According to HSE06, Hg$_2$Zn$_3$S$_5$ (R3m) (uniaxial [11$\bar{2}$0] strain of -1%) has a mean transverse strain of 0.308 %.